Computed values

Calculations on Bi₂Ge₃Te₆ (R3̄m) with r2SCAN+rVV10 yield a density of 7.01 g/cm³, an energy above competing phases of 43 meV/atom and a cohesive energy of 3.07 eV/atom. Experiment gives Bi2Ge3Te6 (R-3m) a density of 7.111 g/cm³ (trigonal, X-ray density).
Calculations on ZrTa2SnC2 (P-6m2) with r2SCAN meta-GGA yield a density of 10.84 g/cm³, an energy above competing phases of 41 meV/atom, a cohesive energy of 7.35 eV/atom and a states at Fermi level of 0.38 per eV per atom.
Calculations on CaCuSbS₃ (Pmn2₁) with r2SCAN+rVV10 yield a density of 4.14 g/cm³, an energy above competing phases of 48 meV/atom and a cohesive energy of 4.06 eV/atom.
Calculations on Cu5Au3Te (Cmcm) with r2SCAN meta-GGA yield a density of 11.84 g/cm³, an energy above competing phases of 31 meV/atom, a cohesive energy of 3.59 eV/atom and a states at Fermi level of 0.33 per eV per atom.
Calculations on TaPd₇Al₁₂ (P3m1) (treated as non-magnetic) with r2SCAN meta-GGA yield a density of 6.34 g/cm³, a cohesive energy of 4.60 eV/atom and a states at Fermi level of 0.37 per eV per atom.
Calculations on CsTl₃Zn₂B₄O₁₀ (P1̄) with r2SCAN meta-GGA yield a density of 5.59 g/cm³, an energy above competing phases of 35 meV/atom and a cohesive energy of 5.12 eV/atom.
Calculations on Mg₂CoGa₂ (I4/mmm) with r2SCAN meta-GGA yield a density of 5.02 g/cm³, an energy above competing phases of 130 meV/atom, a cohesive energy of 2.83 eV/atom and a states at Fermi level of 0.38 per eV per atom.
With r2SCAN+rVV10, we obtain for K₂MgSiS₄ (Fddd) a density of 2.07 g/cm³, an energy above competing phases of 25 meV/atom and a cohesive energy of 3.98 eV/atom.
With r2SCAN meta-GGA, we obtain for Pd₂VO₆ (P4₂/mnm) a density of 6.42 g/cm³, an energy above competing phases of 47 meV/atom and a cohesive energy of 4.53 eV/atom.
Calculations on Hf3CN (R3m) with r2SCAN meta-GGA yield a density of 12.98 g/cm³, an energy above competing phases of 18 meV/atom, a cohesive energy of 7.56 eV/atom and a states at Fermi level of 0.60 per eV per atom.
With r2SCAN+U, we obtain for Cu7HgW8O32 (C2) a density of 8.12 g/cm³ and an energy above competing phases of 20 meV/atom.
Calculations on gallium oxide (Pnma) with r2SCAN meta-GGA yield a density of 5.94 g/cm³, an energy above competing phases of -128 meV/atom and a cohesive energy of 4.93 eV/atom. When Ga2O3 (C2/m) is measured, the cohesive energy is 4.94 eV per atom (heats of formation). When Ga2O3 (α, R-3c) is measured, the density is 6.4 g/cm³.